Relaxed structures from a DFT study of these cases:
- tetrakis(dimethylamido)hafnium adsorbed on a full inhibitor layer of butanethiol (bound by BuSH → C4H9S* + H*; 2.5 per nm²) on bare TiC(100)
- the reaction Hf(NMe2)4 → C8H23HfN4* + H* (by C-H scission; Hf(NMe2)4 = tetrakis(dimethylamido)hafnium) at a full inhibitor layer of butanethiol (bound by BuSH → C4H9S* + H*; 2.5 per nm²) on bare TiC(100)
- the reaction [C4H9S]* + Hf(NMe2)4 → NMe2* + [C4H9S]Hf(NMe2)3 (Hf(NMe2)4 = tetrakis(dimethylamido)hafnium) at a full inhibitor layer of butanethiol (bound by BuSH → C4H9S* + H*; 2.5 per nm²) on bare TiC(100)
- tetrakis(dimethylamido)hafnium adsorbed on a full inhibitor layer of butanethiol (bound by BuSH → C4H9S* + H*; 2.5 per nm²), less one molecule per cell, on bare TiC(100)
- the reaction [C4H9S]* + Hf(NMe2)4 → NMe2* + [C4H9S]Hf(NMe2)3 (Hf(NMe2)4 = tetrakis(dimethylamido)hafnium) at a full inhibitor layer of butanethiol (bound by BuSH → C4H9S* + H*; 2.5 per nm²), less one molecule per cell, on bare TiC(100)
- the reaction Hf(NMe2)4 → C8H23HfN4* + H* (by C-H scission; Hf(NMe2)4 = tetrakis(dimethylamido)hafnium) at a full inhibitor layer of butanethiol (bound by BuSH → C4H9S* + H*; 2.5 per nm²), less one molecule per cell, on bare TiC(100)

They can include metastable forms and reference structures, such as a clean host or a free molecule. Learned potentials proposed many of the starting structures, and made any amorphous part.

A slab (C64H30S3Ti52), relaxed in r2SCAN+rVV10 with the first 52 atoms held:
149
Lattice="11.0156 0 0 0 11.0156 0 0 0 25" pbc="T T F"
C 0 0 6
Ti 2.118 0.424 6
C 4.237 0.847 6
Ti 6.355 1.271 6
C 8.473 1.695 6
Ti 10.592 2.118 6
C 1.695 2.542 6
Ti 3.813 2.966 6
C 5.931 3.389 6
Ti 8.05 3.813 6
C 10.168 4.237 6
Ti 1.271 4.66 6
C 3.389 5.084 6
Ti 5.508 5.508 6
C 7.626 5.931 6
Ti 9.745 6.355 6
C 0.847 6.779 6
Ti 2.966 7.203 6
C 5.084 7.626 6
Ti 7.203 8.05 6
C 9.321 8.473 6
Ti 0.424 8.897 6
C 2.542 9.321 6
Ti 4.66 9.745 6
C 6.779 10.168 6
Ti 8.897 10.592 6
Ti 0 0 8.16
C 2.118 0.424 8.16
Ti 4.237 0.847 8.16
C 6.355 1.271 8.16
Ti 8.473 1.695 8.16
C 10.592 2.118 8.16
Ti 1.695 2.542 8.16
C 3.813 2.966 8.16
Ti 5.931 3.389 8.16
C 8.05 3.813 8.16
Ti 10.168 4.237 8.16
C 1.271 4.66 8.16
Ti 3.389 5.084 8.16
C 5.508 5.508 8.16
Ti 7.626 5.931 8.16
C 9.745 6.355 8.16
Ti 0.847 6.779 8.16
C 2.966 7.203 8.16
Ti 5.084 7.626 8.16
C 7.203 8.05 8.16
Ti 9.321 8.473 8.16
C 0.424 8.897 8.16
Ti 2.542 9.321 8.16
C 4.66 9.745 8.16
Ti 6.779 10.168 8.16
C 8.897 10.592 8.16
C -0.001 0.001 10.325
Ti 2.104 0.437 10.268
C 4.243 0.848 10.333
Ti 6.379 1.268 10.278
C 8.468 1.689 10.32
Ti 10.593 2.12 10.267
C 1.69 2.538 10.312
Ti 3.81 2.963 10.274
C 5.933 3.386 10.331
Ti 8.059 3.806 10.287
C 10.166 4.238 10.326
Ti 1.264 4.648 10.286
C 3.395 5.084 10.337
Ti 5.508 5.503 10.277
C 7.633 5.926 10.331
Ti 9.731 6.357 10.282
Ti 2.961 7.181 10.29
C 5.078 7.624 10.344
Ti 7.214 8.04 10.281
C 9.328 8.466 10.336
Ti 0.41 8.902 10.288
C 2.54 9.317 10.344
Ti 4.663 9.761 10.277
C 6.774 10.175 10.33
Ti 8.902 10.606 10.278
C 0.842 6.781 10.353
Ti 2.525 9.381 12.341
Ti 11.003 0.045 12.373
Ti 4.176 0.884 12.356
Ti 8.518 1.71 12.412
Ti 1.686 2.534 12.374
Ti 5.934 3.379 12.351
Ti 10.177 4.174 12.38
Ti 3.368 4.998 12.396
Ti 7.626 5.875 12.392
Ti 0.85 6.733 12.382
Ti 5.142 7.632 12.35
Ti 9.286 8.534 12.396
Ti 6.825 10.123 12.363
C 2.116 0.428 12.513
C 10.591 2.111 12.515
C 3.801 2.948 12.495
C 8.05 3.796 12.487
C 1.271 4.624 12.489
C 7.185 8.067 12.475
C 8.907 10.576 12.494
C 6.345 1.273 12.626
C 5.514 5.471 12.584
C 9.752 6.325 12.649
C 2.972 7.203 12.618
C 0.421 8.908 12.566
C 4.669 9.735 12.554
H 5.761 5.744 13.646
H 4.482 10.027 13.622
H 0.508 9.13 13.662
S 6.968 1.102 14.301
S 2.565 6.622 14.263
S 9.057 6.776 14.252
H 10.749 4.193 14.538
H 5.259 7.927 14.624
H 6.566 3.397 14.868
H 2.913 8.863 15.125
H 5.105 2.411 15.16
H 9.118 4.056 15.239
C 6.189 2.455 15.287
C 10.125 4.447 15.411
C 3.25 7.87 15.443
C 10.08 5.956 15.543
H 0.06 6.403 15.492
C 4.757 7.809 15.597
H 7.284 8.933 15.591
H 1.788 3.888 15.834
H 5.049 6.822 15.968
H 5.014 9.882 16.096
H 6.726 5.104 16.277
H 10.677 2.655 16.426
H 2.752 7.645 16.392
H 9.597 6.266 16.476
C 5.316 8.907 16.497
C 10.78 3.732 16.593
C 6.836 8.844 16.584
C 6.59 2.319 16.747
H 7.683 2.262 16.825
C 1.24 4.079 16.761
H 1.382 5.132 17.013
H 7.163 7.892 17.011
H 6.196 1.373 17.133
H 7.234 9.65 17.203
C 6.802 4.797 17.323
H 5.001 3.608 17.419
H 10.23 3.961 17.515
H 4.868 8.826 17.494
H 1.696 3.485 17.556
C 6.076 3.484 17.595
H 7.865 4.704 17.558
H 6.395 5.605 17.934
H 6.187 3.226 18.652

A slab (C64H30S3Ti52), relaxed in r2SCAN+rVV10 with the first 52 atoms held:
149
Lattice="11.0156 0 0 0 11.0156 0 0 0 25" pbc="T T F"
C 0 0 6
Ti 2.118 0.424 6
C 4.237 0.847 6
Ti 6.355 1.271 6
C 8.473 1.695 6
Ti 10.592 2.118 6
C 1.695 2.542 6
Ti 3.813 2.966 6
C 5.931 3.389 6
Ti 8.05 3.813 6
C 10.168 4.237 6
Ti 1.271 4.66 6
C 3.389 5.084 6
Ti 5.508 5.508 6
C 7.626 5.931 6
Ti 9.745 6.355 6
C 0.847 6.779 6
Ti 2.966 7.203 6
C 5.084 7.626 6
Ti 7.203 8.05 6
C 9.321 8.473 6
Ti 0.424 8.897 6
C 2.542 9.321 6
Ti 4.66 9.745 6
C 6.779 10.168 6
Ti 8.897 10.592 6
Ti 0 0 8.16
C 2.118 0.424 8.16
Ti 4.237 0.847 8.16
C 6.355 1.271 8.16
Ti 8.473 1.695 8.16
C 10.592 2.118 8.16
Ti 1.695 2.542 8.16
C 3.813 2.966 8.16
Ti 5.931 3.389 8.16
C 8.05 3.813 8.16
Ti 10.168 4.237 8.16
C 1.271 4.66 8.16
Ti 3.389 5.084 8.16
C 5.508 5.508 8.16
Ti 7.626 5.931 8.16
C 9.745 6.355 8.16
Ti 0.847 6.779 8.16
C 2.966 7.203 8.16
Ti 5.084 7.626 8.16
C 7.203 8.05 8.16
Ti 9.321 8.473 8.16
C 0.424 8.897 8.16
Ti 2.542 9.321 8.16
C 4.66 9.745 8.16
Ti 6.779 10.168 8.16
C 8.897 10.592 8.16
C 0.002 0.004 10.321
Ti 2.11 0.438 10.276
C 4.245 0.847 10.346
Ti 6.355 1.253 10.284
C 8.471 1.691 10.319
Ti 10.599 2.121 10.26
C 1.693 2.54 10.312
Ti 3.811 2.96 10.28
C 5.932 3.388 10.341
Ti 8.052 3.809 10.285
C 10.17 4.239 10.32
Ti 1.267 4.652 10.282
C 3.396 5.088 10.339
Ti 5.511 5.504 10.273
C 7.633 5.927 10.328
Ti 9.733 6.349 10.281
C 0.848 6.782 10.35
Ti 2.951 7.196 10.285
Ti 7.212 8.044 10.278
C 9.324 8.469 10.332
Ti 0.411 8.901 10.287
C 2.54 9.318 10.339
Ti 4.674 9.759 10.291
C 6.779 10.179 10.325
Ti 8.901 10.605 10.269
C 5.083 7.625 10.354
Ti 2.524 9.389 12.343
Ti 11.006 0.053 12.367
Ti 4.169 0.895 12.404
Ti 8.524 1.712 12.353
Ti 1.686 2.543 12.378
Ti 5.935 3.389 12.369
Ti 10.182 4.176 12.362
Ti 3.368 5.004 12.371
Ti 7.632 5.891 12.398
Ti 0.868 6.723 12.405
Ti 5.14 7.641 12.355
Ti 9.294 8.528 12.362
Ti 6.861 10.141 12.4
C 2.114 0.442 12.509
C 10.593 2.12 12.517
C 3.8 2.966 12.508
C 8.058 3.794 12.492
C 1.275 4.633 12.496
C 7.212 8.074 12.489
C 4.637 9.749 12.548
C 8.914 10.595 12.483
C 6.373 1.295 12.628
C 5.507 5.485 12.588
C 9.754 6.335 12.61
C 2.988 7.211 12.642
C 0.428 8.915 12.556
H 5.724 5.873 13.627
H 0.045 9.038 13.604
H 4.904 9.445 13.594
S 6.209 0.651 14.29
S 9.134 6.538 14.28
S 2.461 6.959 14.332
H 2.006 9.375 14.613
H 9.867 4.276 14.747
H 8.28 1.858 14.812
H 10.276 0.93 15.082
H 8.604 10.047 15.241
C 9.944 5.227 15.293
C 2.299 8.551 15.278
C 7.422 1.517 15.402
H 10.999 5.479 15.411
H 4.336 9.216 15.548
H 0.015 10.446 15.611
H 6.914 2.409 15.776
C 10.297 0.192 15.891
H 1.41 8.36 15.889
C 8.929 10.585 16.137
C 3.456 8.98 16.156
H 2.658 10.973 16.267
H 8.151 4.885 16.412
C 7.863 0.591 16.531
C 9.211 5.079 16.612
H 10.676 0.692 16.788
H 9.783 3.025 16.839
H 3.745 8.167 16.83
H 6.987 0.072 16.929
H 9.009 9.843 16.938
C 3.04 10.214 16.96
H 4.941 0.197 17.123
H 9.258 6.018 17.175
H 8.241 1.215 17.35
C 9.786 3.938 17.446
H 2.201 9.943 17.611
H 10.836 4.145 17.675
C 4.173 10.807 17.783
H 3.817 0.606 18.417
H 4.638 10.055 18.426
H 7.958 3.479 18.516
C 9.005 3.707 18.732
H 9.416 2.876 19.308
H 9.023 4.595 19.367

A slab (C62H27NS2Ti52), relaxed in r2SCAN+rVV10 with the first 52 atoms held:
144
Lattice="11.0156 0 0 0 11.0156 0 0 0 30" pbc="T T F"
C 0 0 6
Ti 2.118 0.424 6
C 4.237 0.847 6
Ti 6.355 1.271 6
C 8.473 1.695 6
Ti 10.592 2.118 6
C 1.695 2.542 6
Ti 3.813 2.966 6
C 5.931 3.389 6
Ti 8.05 3.813 6
C 10.168 4.237 6
Ti 1.271 4.66 6
C 3.389 5.084 6
Ti 5.508 5.508 6
C 7.626 5.931 6
Ti 9.745 6.355 6
C 0.847 6.779 6
Ti 2.966 7.203 6
C 5.084 7.626 6
Ti 7.203 8.05 6
C 9.321 8.473 6
Ti 0.424 8.897 6
C 2.542 9.321 6
Ti 4.66 9.745 6
C 6.779 10.168 6
Ti 8.897 10.592 6
Ti 0 0 8.16
C 2.118 0.424 8.16
Ti 4.237 0.847 8.16
C 6.355 1.271 8.16
Ti 8.473 1.695 8.16
C 10.592 2.118 8.16
Ti 1.695 2.542 8.16
C 3.813 2.966 8.16
Ti 5.931 3.389 8.16
C 8.05 3.813 8.16
Ti 10.168 4.237 8.16
C 1.271 4.66 8.16
Ti 3.389 5.084 8.16
C 5.508 5.508 8.16
Ti 7.626 5.931 8.16
C 9.745 6.355 8.16
Ti 0.847 6.779 8.16
C 2.966 7.203 8.16
Ti 5.084 7.626 8.16
C 7.203 8.05 8.16
Ti 9.321 8.473 8.16
C 0.424 8.897 8.16
Ti 2.542 9.321 8.16
C 4.66 9.745 8.16
Ti 6.779 10.168 8.16
C 8.897 10.592 8.16
C 0.003 0.001 10.324
Ti 2.111 0.434 10.279
C 4.239 0.846 10.333
Ti 6.345 1.248 10.292
C 8.471 1.691 10.322
Ti 10.597 2.123 10.267
C 1.694 2.55 10.317
Ti 3.798 2.993 10.304
C 5.925 3.389 10.343
Ti 8.054 3.811 10.288
C 10.165 4.241 10.322
Ti 1.29 4.657 10.3
C 3.401 5.086 10.307
Ti 5.482 5.496 10.295
C 7.636 5.931 10.335
Ti 9.743 6.362 10.29
C 0.849 6.777 10.342
Ti 2.98 7.172 10.301
C 5.084 7.619 10.338
Ti 7.207 8.044 10.288
C 9.332 8.473 10.332
Ti 0.422 8.903 10.282
C 2.541 9.327 10.326
Ti 4.662 9.757 10.288
C 6.774 10.175 10.328
Ti 8.903 10.6 10.277
Ti 2.54 9.322 12.346
Ti -0.001 0.048 12.378
Ti 4.155 0.914 12.404
Ti 8.524 1.709 12.361
Ti 1.683 2.544 12.382
Ti 5.929 3.388 12.361
Ti 10.186 4.186 12.376
Ti 7.624 5.9 12.386
Ti 0.904 6.749 12.362
Ti 5.089 7.631 12.359
Ti 9.296 8.531 12.397
Ti 6.847 10.129 12.403
C 2.111 0.444 12.504
C 10.59 2.119 12.516
C 3.798 2.951 12.501
C 8.049 3.798 12.496
C 1.249 4.643 12.492
C 2.955 7.225 12.491
C 7.197 8.066 12.485
C 4.65 9.737 12.528
C 8.914 10.594 12.502
C 6.368 1.291 12.596
C 5.514 5.51 12.552
C 9.757 6.332 12.603
C 0.429 8.907 12.557
Ti 3.343 5.076 12.684
H 5.838 5.491 13.627
H 0.688 8.963 13.647
H 4.392 9.547 13.602
S 6.053 0.625 14.225
S 9.215 6.828 14.246
N 3.408 5.108 14.693
H 10.811 4.196 14.85
H 8.016 1.873 14.901
H 4.23 7.016 14.934
H 2.311 3.344 14.989
H 0.487 6.531 15.022
H 9.917 0.783 15.251
C 7.11 1.55 15.42
H 8.414 4.269 15.405
C 10.52 6.25 15.418
H 8.136 10.005 15.444
C 3.053 3.967 15.497
C 4.139 6.066 15.473
H 6.559 2.448 15.709
H 3.917 3.311 15.716
C 10.478 4.765 15.731
H 5.165 5.728 15.729
H 10.553 10.284 15.872
C 9.866 0.089 16.095
C 9.138 4.234 16.226
H 10.338 6.857 16.309
C 8.454 10.578 16.322
H 3.64 6.281 16.433
H 9.273 3.176 16.469
H 2.627 4.274 16.467
H 0.236 4.577 16.486
C 7.43 0.661 16.615
H 6.498 0.218 16.983
H 10.243 0.609 16.981
H 8.31 6.001 17.188
H 8.459 9.879 17.163
H 7.801 1.303 17.423
C 8.585 4.973 17.437
H 7.685 4.484 17.816
H 9.315 5.007 18.25

A molecule (C10H27HfN3S), relaxed in r2SCAN+rVV10:
42
C10H27HfN3S
C 0.811 3.807 -2.311
C -0.277 2.747 -2.395
C -0.963 2.512 -1.056
C -2.093 1.493 -1.104
S -1.576 -0.211 -1.579
H 0.402 4.771 -1.999
H 1.575 3.527 -1.581
H 1.308 3.951 -3.272
H 0.141 1.801 -2.748
H -1.03 3.044 -3.134
H -0.212 2.198 -0.321
H -1.38 3.461 -0.693
H -2.83 1.79 -1.853
H -2.612 1.446 -0.146
Hf -0.168 -1.017 0.277
C 2.133 0.828 1.43
N 1.54 0.056 0.363
C 2.289 0.164 -0.876
H 3.161 0.5 1.641
H 2.18 1.898 1.178
H 1.554 0.719 2.349
H 1.803 -0.404 -1.676
H 3.313 -0.222 -0.765
H 2.36 1.207 -1.218
C -1.548 -1.884 3.009
N -1.084 -0.889 2.07
C -1.429 0.46 2.476
H -1.268 -2.884 2.674
H -2.641 -1.856 3.124
H -1.111 -1.729 4.006
H -1.057 1.194 1.75
H -2.516 0.603 2.556
H -0.985 0.718 3.449
C -0.944 -3.77 -0.212
N 0.237 -2.925 -0.198
C 1.439 -3.634 -0.567
H -1.839 -3.191 0.055
H -1.127 -4.197 -1.207
H -0.861 -4.599 0.505
H 2.298 -2.961 -0.546
H 1.644 -4.464 0.123
H 1.362 -4.059 -1.577

A slab (C68H44HfN4S2Ti52), relaxed in r2SCAN+rVV10 with the first 52 atoms held:
171
Lattice="11.0156 0 0 0 11.0156 0 0 0 27.5" pbc="T T F"
C 0 0 6
Ti 2.118 0.424 6
C 4.237 0.847 6
Ti 6.355 1.271 6
C 8.473 1.695 6
Ti 10.592 2.118 6
C 1.695 2.542 6
Ti 3.813 2.966 6
C 5.931 3.389 6
Ti 8.05 3.813 6
C 10.168 4.237 6
Ti 1.271 4.66 6
C 3.389 5.084 6
Ti 5.508 5.508 6
C 7.626 5.931 6
Ti 9.745 6.355 6
C 0.847 6.779 6
Ti 2.966 7.203 6
C 5.084 7.626 6
Ti 7.203 8.05 6
C 9.321 8.473 6
Ti 0.424 8.897 6
C 2.542 9.321 6
Ti 4.66 9.745 6
C 6.779 10.168 6
Ti 8.897 10.592 6
Ti 0 0 8.16
C 2.118 0.424 8.16
Ti 4.237 0.847 8.16
C 6.355 1.271 8.16
Ti 8.473 1.695 8.16
C 10.592 2.118 8.16
Ti 1.695 2.542 8.16
C 3.813 2.966 8.16
Ti 5.931 3.389 8.16
C 8.05 3.813 8.16
Ti 10.168 4.237 8.16
C 1.271 4.66 8.16
Ti 3.389 5.084 8.16
C 5.508 5.508 8.16
Ti 7.626 5.931 8.16
C 9.745 6.355 8.16
Ti 0.847 6.779 8.16
C 2.966 7.203 8.16
Ti 5.084 7.626 8.16
C 7.203 8.05 8.16
Ti 9.321 8.473 8.16
C 0.424 8.897 8.16
Ti 2.542 9.321 8.16
C 4.66 9.745 8.16
Ti 6.779 10.168 8.16
C 8.897 10.592 8.16
Ti 2.086 0.456 10.301
C 4.248 0.858 10.327
Ti 6.341 1.266 10.274
C 8.476 1.701 10.334
Ti 10.607 2.139 10.305
C 1.684 2.548 10.342
Ti 3.807 2.97 10.284
C 5.931 3.386 10.317
Ti 8.07 3.813 10.297
C 10.175 4.229 10.333
Ti 1.256 4.64 10.317
C 3.39 5.092 10.327
Ti 5.512 5.504 10.268
C 7.635 5.932 10.309
Ti 9.742 6.335 10.286
C 0.847 6.78 10.332
Ti 2.956 7.184 10.291
C 5.086 7.622 10.322
Ti 7.215 8.04 10.262
C 9.328 8.471 10.316
Ti 0.411 8.901 10.289
C 2.536 9.325 10.336
Ti 4.673 9.749 10.292
C 6.774 10.175 10.325
Ti 8.917 10.601 10.294
C 11.014 0.012 10.352
Ti 5.162 7.593 12.341
Ti 2.522 9.395 12.324
Ti 4.182 0.9 12.385
Ti 8.494 1.721 12.366
Ti 5.939 3.446 12.358
Ti 3.426 5.06 12.395
Ti 7.633 5.926 12.367
Ti 0.789 6.741 12.378
Ti 9.289 8.455 12.36
Ti 6.86 10.127 12.371
C 8.887 10.58 12.435
Ti 10.971 0.043 12.5
C 2.131 0.432 12.49
Ti 1.743 2.574 12.499
C 3.828 2.993 12.495
C 8.037 3.817 12.461
Ti 10.151 4.255 12.542
C 1.271 4.676 12.521
C 5.539 5.509 12.491
C 9.738 6.366 12.504
C 7.219 8.049 12.506
C 4.656 9.743 12.496
C 2.997 7.231 12.575
C 0.402 8.924 12.557
C 6.388 1.301 12.661
C 10.585 2.13 12.694
H 0.667 8.694 13.617
H 4.58 9.48 13.575
S 5.828 0.684 14.249
S 2.612 6.734 14.234
H 5.469 7.604 14.656
H 8.606 1.215 14.797
H 8.4 10.499 14.824
N 1.969 2.463 14.922
H 7.88 3.75 14.903
N 9.935 4.215 14.9
N 10.407 0.161 15.032
H 3.815 3.459 15.007
H 10.412 6.263 15.023
H 1.789 0.36 15.061
H 3.419 0.938 15.134
Hf 10.931 2.263 15.05
H 8.235 5.455 15.113
H 3.287 8.901 15.163
C 8.986 0.291 15.275
H 5.625 2.842 15.294
H 2.437 4.477 15.329
H 0.759 5.193 15.297
H 10.313 9.083 15.259
C 8.574 4.435 15.373
C 3.456 7.855 15.446
C 2.399 1.166 15.459
C 2.835 3.482 15.494
C 10.712 5.313 15.486
H 0.902 9.774 15.515
C 6.144 1.922 15.576
H 7.207 2.128 15.617
C 4.93 7.542 15.614
H 7.58 8.268 15.67
C 10.852 9.95 15.674
H 5.049 6.499 15.929
H 5.471 9.516 16.229
H 8.733 0.359 16.344
H 2.908 7.679 16.377
H 8.519 4.346 16.47
H 2.35 1.162 16.558
H 2.968 3.323 16.572
H 10.537 5.394 16.566
C 5.631 8.491 16.579
C 7.126 8.209 16.663
H 10.675 9.943 16.756
H 4.586 1.193 16.865
C 5.654 1.403 16.919
H 6.154 0.455 17.148
H 7.317 7.206 17.054
N 10.908 2.247 17.171
H 0.931 4.095 17.265
H 7.634 8.925 17.313
H 5.168 8.422 17.57
H 9.951 0.445 17.736
H 8.096 2.524 17.738
H 5.685 3.414 17.698
C 0.532 3.32 17.914
C 5.934 2.405 18.045
C 10.608 1.212 18.135
H 0.507 0.712 18.502
C 7.373 2.353 18.54
H 1.375 2.936 18.514
H 10.852 3.8 18.622
H 5.258 2.194 18.879
H 7.591 1.373 18.971
H 10.108 1.631 19.022
H 7.56 3.103 19.311

A slab (C68H44HfN4S2Ti52), relaxed in r2SCAN+rVV10 with the first 52 atoms held:
171
Lattice="11.0156 0 0 0 11.0156 0 0 0 27.5" pbc="T T F"
C 0 0 6
Ti 2.118 0.424 6
C 4.237 0.847 6
Ti 6.355 1.271 6
C 8.473 1.695 6
Ti 10.592 2.118 6
C 1.695 2.542 6
Ti 3.813 2.966 6
C 5.931 3.389 6
Ti 8.05 3.813 6
C 10.168 4.237 6
Ti 1.271 4.66 6
C 3.389 5.084 6
Ti 5.508 5.508 6
C 7.626 5.931 6
Ti 9.745 6.355 6
C 0.847 6.779 6
Ti 2.966 7.203 6
C 5.084 7.626 6
Ti 7.203 8.05 6
C 9.321 8.473 6
Ti 0.424 8.897 6
C 2.542 9.321 6
Ti 4.66 9.745 6
C 6.779 10.168 6
Ti 8.897 10.592 6
Ti 0 0 8.16
C 2.118 0.424 8.16
Ti 4.237 0.847 8.16
C 6.355 1.271 8.16
Ti 8.473 1.695 8.16
C 10.592 2.118 8.16
Ti 1.695 2.542 8.16
C 3.813 2.966 8.16
Ti 5.931 3.389 8.16
C 8.05 3.813 8.16
Ti 10.168 4.237 8.16
C 1.271 4.66 8.16
Ti 3.389 5.084 8.16
C 5.508 5.508 8.16
Ti 7.626 5.931 8.16
C 9.745 6.355 8.16
Ti 0.847 6.779 8.16
C 2.966 7.203 8.16
Ti 5.084 7.626 8.16
C 7.203 8.05 8.16
Ti 9.321 8.473 8.16
C 0.424 8.897 8.16
Ti 2.542 9.321 8.16
C 4.66 9.745 8.16
Ti 6.779 10.168 8.16
C 8.897 10.592 8.16
Ti 2.085 0.444 10.305
C 4.249 0.853 10.328
Ti 6.345 1.262 10.277
C 8.48 1.698 10.339
Ti 10.608 2.132 10.306
C 1.685 2.542 10.335
Ti 3.812 2.964 10.275
C 5.935 3.383 10.316
Ti 8.069 3.812 10.295
C 10.173 4.229 10.326
Ti 1.255 4.641 10.302
C 3.392 5.092 10.318
Ti 5.513 5.504 10.267
C 7.634 5.931 10.308
Ti 9.743 6.335 10.282
C 0.85 6.781 10.333
Ti 2.956 7.212 10.286
C 5.085 7.622 10.324
Ti 7.214 8.041 10.262
C 9.328 8.472 10.315
Ti 0.41 8.908 10.299
C 2.532 9.323 10.344
Ti 4.665 9.752 10.302
C 6.776 10.173 10.326
Ti 8.924 10.604 10.298
C 0.003 0.011 10.354
Ti 5.159 7.582 12.345
Ti 4.19 0.901 12.39
Ti 8.5 1.722 12.371
Ti 5.942 3.442 12.358
Ti 3.411 5.043 12.35
Ti 7.635 5.926 12.366
Ti 0.808 6.716 12.364
Ti 9.296 8.451 12.353
Ti 2.538 9.391 12.385
Ti 6.87 10.116 12.375
C 8.897 10.581 12.446
C 2.145 0.439 12.526
Ti 1.752 2.579 12.457
C 3.83 2.982 12.473
C 8.039 3.819 12.463
Ti 10.151 4.264 12.526
C 1.278 4.681 12.487
C 5.53 5.501 12.5
C 9.738 6.359 12.494
C 7.226 8.042 12.495
C 4.682 9.725 12.494
Ti 10.986 0.055 12.56
C 2.988 7.18 12.609
C 0.417 8.917 12.567
C 6.392 1.304 12.657
C 10.598 2.148 12.696
H 0.141 8.615 13.608
H 4.454 9.595 13.574
S 5.862 0.614 14.225
S 2.641 7.699 14.283
H 8.685 1.089 14.763
H 2.434 4.853 14.759
N 10.588 0.203 14.906
N 2.036 2.796 14.922
H 8.006 3.626 14.943
H 3.87 3.82 14.868
N 10.005 4.283 14.884
H 4.985 7.992 14.913
H 8.628 10.371 14.9
Hf 0.021 2.362 15.017
H 10.259 6.367 15.011
H 3.598 1.392 15.125
H 4.434 6.317 15.073
C 2.845 3.961 15.236
H 8.2 5.348 15.188
H 0.741 5.458 15.165
C 9.177 0.234 15.259
C 4.162 7.355 15.267
H 1.225 9.974 15.305
C 8.648 4.363 15.413
C 10.703 5.454 15.43
H 2.021 0.743 15.462
H 5.545 2.612 15.526
C 2.637 1.635 15.585
C 6.199 1.742 15.633
H 7.23 2.076 15.599
H 10.678 9.22 15.597
C 0.221 10.165 15.684
H 9.004 0.349 16.334
H 2.898 4.138 16.321
H 8.639 4.236 16.508
H 10.611 5.51 16.522
H 5.883 5.544 16.551
H 2.774 1.821 16.659
C 3.908 7.619 16.741
H 0.292 10.404 16.753
H 4.915 0.583 16.927
C 5.933 0.988 16.926
H 3.606 8.663 16.877
H 6.61 0.128 16.985
N 10.896 2.254 17.131
H 1 4.055 17.073
H 3.068 6.999 17.078
H 5.975 7.95 17.244
C 5.564 5.853 17.549
C 5.146 7.32 17.587
H 9.886 0.522 17.832
C 0.55 3.366 17.785
H 4.732 5.208 17.849
C 6.133 1.885 18.143
H 7.143 2.309 18.113
H 5.442 2.734 18.079
C 10.397 1.41 18.193
H 6.394 5.66 18.23
H 10.875 3.954 18.414
H 1.357 3.012 18.451
H 4.941 7.613 18.621
H 0.2 1.064 18.848
H 9.692 1.955 18.845
H 6.622 0.305 19.543
H 4.909 0.729 19.51
C 5.921 1.138 19.452
H 6.066 1.792 20.313
